Computed values

Within GGA-PBEsol, WTiSi₂ (Pmn2₁) (-3.6% (010) biaxial strain) is found to have a volume per atom of 13.8 Å³ per atom.